With HSE06-D3(BJ)//r²SCAN+rVV10, we obtain for the reaction O-H* + Mo(NtBu)2(NMe2)2 → O-Mo(NtBu)2(NMe2)* + HNMe2 (Mo(NtBu)2(NMe2)2 = bis(tert-butylimido)bis(dimethylamido)molybdenum) at a full inhibitor layer of bis(dimethylamino)dimethylsilane (bound by SiMe2(NMe2)2 + H* → SiC4H12N* + C2H7N; 2.1 per nm²) on amorphous SiO2 with 4.1 OH per nm² (1.45 nm² cell) (remark: not checked against measurements; one patch of a glass that a learned potential made; the slab has a lower form) a reaction energy with the products still adsorbed, referenced to the separated reactants of -0.22 eV and a reaction energy between isolated reactants and isolated products of 0.18 eV.

With optB88-vdW//rev-vdW-DF2, we obtain for the reaction Ru(hfac)2* + O* → Ru(hfac)* + CF3C(O)2CHC(CF3)O* on Ru(0001) (hfac: hexafluoroacetylacetonate) (remark: this method puts whole depositions too far uphill) a reaction energy for separately adsorbed reactants and products of 1.62 eV.

With rev-vdW-DF2, we obtain for the reaction Ni(EtCp)2* → Ni(cyclo[C(CHCH3)CHCHCHCH])(EtCp)* + H* on Ni(111) (remark: this method puts whole depositions too far uphill) a reaction energy for separately adsorbed reactants and products of -1.76 eV.

Calculations on *CH3CCH → *CH2CCH + *H over Cu(111) with optB88-vdW//rev-vdW-DF2 (remark: not checked against measurements) yield a reaction energy for separately adsorbed reactants and products of 0.80 eV.

Calculations on the reaction NH2* + BuNH2 → C4H10N* + NH3 (BuNH2 = butylamine) on amorphous Si3N4 surface with 4.3 NH2 nm⁻² and 4.3 NH nm⁻² (1.16 nm² periodic slab model) with optB88-vdW//r²SCAN+rVV10 (remark: not checked against measurements; its edge-sharing tetrahedra may be unusually reactive; one patch of a glass that a learned potential made; the slab has a lower form) yield a reaction energy with the products still adsorbed, referenced to the separated reactants of -0.82 eV, a reaction energy between isolated reactants and isolated products of -0.31 eV and an E_des of the gaseous product of 0.51 eV.

With r²SCAN+rVV10//rev-vdW-DF2, we obtain for the decomposition of adsorbed SiF to F and Si adatoms over nickel/silicon-terminated NiSi(111) (remark: not checked against measurements) a reaction energy for separately adsorbed reactants and products of -0.47 eV.

With optB88-vdW//r²SCAN+rVV10, we obtain for the reaction AcOH → C2H4O2* (in which the surface's Si-Si bond parts; AcOH = acetic acid) on silicon (100) surface, 2×1 dimer reconstruction, with one hydrogen atom on each dimer atom (1.18 nm² periodic slab model) (remark: not checked against measurements) an energy of the adsorbed products relative to the separated reactants, with surface annealing of -0.73 eV.

Calculations on the reaction Hacac → acac* + H* (by O-H scission; Hacac = acetylacetone (enol)) on clean cobalt (0001) surface (0.84 nm² periodic slab model) with rev-vdW-DF2//r²SCAN+rVV10 (remark: not checked against measurements) yield a reaction energy with the products still adsorbed, referenced to the separated reactants of -1.45 eV.

Calculations on *CHNH2 → *CHNH + *H over Mo(111) with r²SCAN+rVV10//rev-vdW-DF2 (remark: not checked against measurements) yield a reaction energy for separately adsorbed reactants and products of -0.79 eV.

With RPBE//rev-vdW-DF2, we obtain for *(CH3)2NNH2 → *CH3N(CH3)NH + *H on the Hf/N-terminated HfN(100) facet (remark: not checked against measurements; the program warned about an electronic state) a reaction energy for separately adsorbed reactants and products of -1.01 eV.

With optB88-vdW//rev-vdW-DF2, we obtain for Cl loss from SiCl2CH3* to give SiClCH3* and Cl* on the Si-terminated (10-11) facet of hexagonal-phase MoSi2 (remark: not checked against measurements) a reaction energy for separately adsorbed reactants and products of -0.67 eV.

Calculations on the reaction SiH3N(CH3)2* → SiH2N(CH3)2* + H* on Co/Si-terminated CoSi(100) with RPBE//rev-vdW-DF2 (remark: not checked against measurements) yield a reaction energy for separately adsorbed reactants and products of -0.17 eV.

With r²SCAN+rVV10, we obtain for the reaction MoCl5 → MoCl4* + Cl* at a full inhibitor layer of hexanethiol (bound by HexSH + OH* → C6H13S* + H2O; 4.5 per nm²), less one molecule per cell, on amorphous Al2O3 surface with an OH density of 7.2 nm⁻² (1.11 nm² periodic slab model) (remark: not checked against measurements; in the adsorbed product the ligand only bridges to the surface; one patch of a glass that a learned potential made; the slab has a lower form) a reaction energy with the products still adsorbed, referenced to the separated reactants of -0.32 eV.

With RPBE//rev-vdW-DF2, we obtain for the surface reaction CH3O* → HCHO* + H* on the Ni-terminated δ-Ni2Si(100) surface (axes b < a < c) (remark: not checked against measurements) a reaction energy for separately adsorbed reactants and products of 0.69 eV.

Calculations on the transfer of an N,N'-diisopropylacetamidinato ligand from Al(iPr-amd)(CH3)2* to the Al/Ni-terminated NiAl(110) surface, leaving Al(CH3)2* (iPr-amd: N,N'-diisopropylacetamidinate) with rev-vdW-DF2 (remark: this method puts whole depositions too far uphill) yield a reaction energy for separately adsorbed reactants and products of -0.24 eV.

Calculations on the reaction SiMe3(NMe2) → SiMe3* + NMe2* (SiMe3(NMe2) = (dimethylamino)trimethylsilane) on a-MoO3 with 4.1 OH/nm² (Mo native oxide model) (1.46 nm² periodic slab model) with r²SCAN+rVV10 (remark: not checked against measurements; one patch of a glass that a learned potential made) yield a reaction energy with the products still adsorbed, referenced to the separated reactants of -1.36 eV.

Calculations on the reaction Ir(MeCp)(chd)* + H* → Ir(chd)* + MeCpH* on Ir(211) (MeCpH: 1-methylcyclopentadiene, chd: 1,3-cyclohexadiene) with r²SCAN+rVV10//rev-vdW-DF2 (remark: this method puts whole depositions too far uphill) yield a reaction energy for separately adsorbed reactants and products of -1.08 eV.

Calculations on the reaction Ti(CH3)2Cl2* → Ti(CH3)Cl2* + CH3* on Al-terminated γ-TiAl(110) with r²SCAN+rVV10//rev-vdW-DF2 (remark: this method puts whole depositions too far uphill; the energy of spin polarization is rev-vdW-DF2's; the slab's lower magnetic state isn't used) yield a reaction energy for separately adsorbed reactants and products of 0.50 eV.

With r²SCAN+rVV10//rev-vdW-DF2, we obtain for Rh(CH3CH(CH2)CH3)(CO)2* + H* → Rh(CO)2* + CH3CH(CH3)CH3* on the Al/Rh-terminated RhAl(110) surface (remark: this method puts whole depositions too far uphill) a reaction energy for separately adsorbed reactants and products of -0.61 eV.

Calculations on the reaction SiIN(CH3)2* → N(CH3)2* + SiI* on Si/Ti-terminated C54-TiSi2(131) (axes a < b < c) with optB88-vdW//rev-vdW-DF2 (remark: not checked against measurements; a bond is so stretched that an adsorbate may be little more than its pieces; the surface itself rearranges) yield a reaction energy for separately adsorbed reactants and products of 0.80 eV.

With optB88-vdW//r²SCAN+rVV10, we obtain for the reaction butanal → C4H7O* + H* (by C-H scission) on Cu2O(100) with 5.6 bridging OH per 100 Å² (model for the native oxide on copper) (1.43 nm² periodic slab model) (remark: not checked against measurements) an energy of the adsorbed products relative to the separated reactants, with surface annealing of -0.22 eV.

Calculations on CH2OH* ⟶ HCHO* + H* at the Si-terminated (011) facet of PtSi (lattice constants b < a < c) with optB88-vdW//rev-vdW-DF2 (remark: not checked against measurements) yield a reaction energy for separately adsorbed reactants and products of -0.87 eV.

Calculations on the reaction [C6H5N]H* + MoF6 → [C6H5N]MoF5* + HF at a full inhibitor layer of aniline (bound by aniline → C6H6N* + ½ H2; 4.5 per nm²), less one molecule per cell, on clean TiN(100) surface (1.78 nm² periodic slab model) with r²SCAN+rVV10 (remark: not checked against measurements) yield a reaction energy between isolated reactants and isolated products of -2.87 eV.

Calculations on the reaction cyclo[CH2CH2CH2CH2CH]* → cyclo[CH2CH2CH2CHCH]* + H* on Si-terminated TiSi(210) (axes b < c < a) with optB88-vdW//rev-vdW-DF2 (remark: not checked against measurements) yield a reaction energy for separately adsorbed reactants and products of 0.15 eV.

With rev-vdW-DF2//r²SCAN+rVV10, we obtain for the reaction SiH3(g) + Cl* → SiH3Cl(g) (abstraction by a radical) at a surface Ge atom on Cl-covered Ge(001)-2×1 (2.56 nm² cell) (remark: not checked against measurements) an energy of the separated products relative to the separated reactants of -1.12 eV, an energy change from separated reactants to products still adsorbed on the surface of -1.41 eV and a desorption energy of the gas-phase product of 0.30 eV.

Calculations on the reaction La-O + NH3 → La-NH2 + H-O of one molecule with one La-O bond in LaAlO3 (amorphous) (at one 2.37 Å bond picked for a low product, with the attacked La bonded to 6 O, and the leaving O to 4 La at angles of 96°, 115° and 138° to the bond) with r²SCAN on r²SCAN+rVV10 geometries (remark: the same calculation in r2SCAN+rVV10 missed its lab check on reaction energies; a learned potential made the glass; other bonds change too; the search is unsure in glasses with a metal; the attacked bond doesn't fully break) yield a net reaction energy E_rxn (reference: molecule in vacuum and empty glass matrix, negative values favorable) of -0.48 eV.

Calculations on the etch step *AlBr + *Br → AlBr2(g) (the Al is an adatom, and takes Br from the terrace) on RuAl(110) with 4.0 Br per nm² on its terrace (1.00 nm² cell) with RPBE//r²SCAN+rVV10 (remark: not checked against measurements; its electronic state is in doubt; other bonds change too; r2SCAN+rVV10's magnetism here may be an artefact) yield an energy change of the surface reaction up to the adsorbed products, without desorption of -0.04 eV.

With r²SCAN+rVV10//rev-vdW-DF2, we obtain for SiI2OH* → SiIOH* + I* on Ru/Si-terminated RuSi(110) with the CsCl structure (remark: not checked against measurements) a reaction energy for separately adsorbed reactants and products of 0.06 eV.

Calculations on the reaction N-GaMe2* + NH2 → N-GaMe(CH2)* + NH3 (hydrogen abstraction by a radical; following N-H* + GaMe3 → N-GaMe2* + CH4; the grafted Ga is bonded to one N and one NH2 of the surface) on GaN(10-10) slab whose top Ga atoms each carry one NH2 and whose top N atoms each carry one H (computational cell spanning 0.99 nm^2) with RPBE//r²SCAN+rVV10 (remark: not checked against measurements) yield a reaction energy with reactants and products at infinite separation of -0.42 eV, a reaction energy from separated reactants to separated products at the most favorable site found of -0.46 eV, a relative energy of the adsorbed product state before desorption (separated reactants = 0) of -0.46 eV and an E_des of the gas-phase product of 0.04 eV.

With r²SCAN+rVV10//rev-vdW-DF2, we obtain for the reaction CH3N(CH2)CH3* → CH3N(CH)CH3* + H* on Al-terminated Al3Ti(110) (remark: not checked against measurements) a reaction energy for separately adsorbed reactants and products of 0.66 eV.

Calculations on the surface reaction CH3CH2OH(ads) + N(CH3)2(ads) → HN(CH3)2(ads) + CH3CH2O(ads) on W(110) with optB88-vdW//rev-vdW-DF2 (remark: not checked against measurements) yield a reaction energy for separately adsorbed reactants and products of -0.82 eV.

Calculations on the reaction Ta(N(CH3)2)3(NH)* → Ta(N(CH3)2)2(NH)* + N(CH3)2* on N-terminated ε-TaN(10-11) with rev-vdW-DF2 (remark: this method puts whole depositions too far uphill) yield a reaction energy for separately adsorbed reactants and products of -0.90 eV.